crystal	case	method	remark	E_seg,min (from a substitutional site in bulk NiAl, negative if bound) [eV]
Ru substituting for Ni at the Σ3 (112)[1-10] symmetric tilt grain boundary in CsCl-type NiAl	one solute atom per 0.80 nm²	r²SCAN	not checked against measurements	-0.11